Compound; Symmetry; Theory; B_0 [GPa]
defect chalcopyrite zinc aluminum telluride; -; r2SCAN+rVV10; 37
strontium neptunium oxide Sr3NpO6; R-3; r²SCAN; 92
hafnium nickel arsenide Hf2NiAs; P21/m; r²SCAN; 162
barium titanium oxide Ba2Ti6O13; C2/m; r²SCAN; 142